First-principles data

At the SCAN level, a neutral missing Sn atom (V_Sn) in rhombohedral ordered Sn₀.₂₅Si₀.₂₅Ge₀.₅ (#160) (28-atom cell, chemical potentials of the pure elements) (remark: doubtful: it includes the strain energy of another functional's geometry) shows an E_f of 2.59 eV.
According to GGA-PBE, a neutral Zn vacancy in CdZnO2 (Cm) (under +3% of biaxial strain in the (10-10) plane (on the ordered crystal's own axes), 36-atom cell, from the pure elements) has an E_f of 5.05 eV.
At the GGA-PBEsol level, neutral antisite In on the Ga sublattice (In_Ga) (site 2 of 2) in trigonal ordered In₀.₇₅Ga₀.₂₅N (#156) (48-atom cell, chemical potentials of the pure elements) shows an E_f of 0.61 eV.
At the GGA-PBEsol level, a neutral O interstitial (Oᵢ) in cubic RuGe (#221) (32-atom host supercell, Ru-rich regime) shows an E_f of 1.70 eV.
According to GGA-PBE, neutral antisite In on the Ga sublattice (In_Ga) in a sheet of ordered In₀.₅Ga₀.₅Se (32-atom cell, chemical potentials of the pure elements) has an E_f of 0.13 eV.
At the DFT-LDA level, a neutral Al vacancy (V_Al) (site 2 of 2) in dhcp Al (36-atom cell, chemical potentials of the pure elements) (remark: doubtful) shows an E_f of 0.75 eV.
At the PET-MAD-S 1.6 (machine-learned potential) level, a neutral Ta-on-Sn antisite in TaSnS4 (P2/m) (24-atom cell, from the pure elements) (remark: doubtful: it includes the strain energy of another functional's geometry) shows an E_f of -1.84 eV.
At the PET-OMat-S (machine-learned potential) level, a neutral As-on-Sb antisite (site 1 of 2) in In3AsSb2 (P3m1) (24-atom cell, from the pure elements) shows an E_f of -0.21 eV.
At the GGA-PBE level, a neutral missing Ni atom (V_Ni) (4-fold site) in hexagonal Ni₂P (#189) (27-atom host supercell, Ni-rich regime) (remark: doubtful: it includes the strain energy of another functional's geometry) shows an E_f of 0.61 eV.
At the GGA-PBEsol level, a neutral Sb vacancy in Ti3W3Sb2 (R32) (32-atom cell, from the pure elements) shows an E_f of 4.60 eV.
At the MACE-MPA-0 (machine-learned potential) level, a neutral C-on-N antisite in Hf4C3N (Pm-3m) (32-atom cell, from the pure elements) shows an E_f of 2.13 eV.
At the PET-OMAD-S+D3(BJ) (machine-learned potential) level, neutral antisite P on the In sublattice (P_In) (site 2 of 3) in monoclinic In₃Al₂P₃As₂ (#8) (30-atom cell, chemical potentials of the pure elements) shows an E_f of 1.89 eV.